Formula  Symmetry  Functional  Result
C₁₀H₁₆N₂O₈Pd  P1  r2SCAN+rVV10  electron band mass 27.00 m0
Br₆CdU  C2/m  r2SCAN+rVV10  minimum uranium–bromine bond distance d_min 2.78 angstrom; minimum cadmium–bromine bond distance d_min 2.79 angstrom